| formula | space group | method | result |
|---|---|---|---|
| Sr2PdP3 | P21/c | r²SCAN | shortest P–P distance 2.18 Å; NN Pd–P separation 2.34 Å; NN Sr–P separation 3.12 Å |
| CaPt5Ge2 | Immm | r²SCAN | imaginary part of the interband dielectric function at 0.5 eV 47; imaginary part of the interband dielectric function at 0.75 eV 43; imaginary part of the interband dielectric function at 1 eV 36; imaginary part of the interband dielectric function at 1.25 eV 31; imaginary part of the interband dielectric function at 1.5 eV 25; imaginary part of the interband dielectric function at 2 eV 21 |
| SrMoCoP2 | I-4m2 | r²SCAN | average partial charge on strontium by Bader partitioning 1.44 e; average partial charge on molybdenum by Bader partitioning 0.71 e; average partial charge on cobalt by Bader partitioning 0.13 e; average partial charge on phosphorus by Bader partitioning -1.14 e |
| NaTeBr4 | Cccm | r²SCAN+rVV10 | mean atomic volume 31.4 Å3/atom |
| Y6Cu5Ag | Cmmm | r²SCAN | Y 4d PDOS at E_F (states/eV/Y atom) 0.72; Cu 3d PDOS at E_F (states/eV/Cu atom) 0.090; Ag 4d PDOS at E_F (states/eV/Ag atom) 0.053 |
| Y3MgAu4 | R-3m | r²SCAN | NN Y–Au separation 2.98 Å; NN Mg–Au separation 3.07 Å |
| Sr2AuGe2Si | Fmmm | r²SCAN | plasma frequency 1.76 eV; rms band velocity at the Fermi level 4.81 ×10⁵ m/s; resistivity–mean free path product (ρλ) 78.4 ×10⁻¹⁶ Ω m²; ħω_p,min 1.38 eV; maximum plasma energy ħω_p 1.95 eV; ρλ along the most favorable axis 61.8 ×10⁻¹⁶ Ω m² |
| Ta4MoRh | P4/mmm | r²SCAN | NN Ta–Mo separation 2.77 Å; NN Ta–Rh separation 2.77 Å |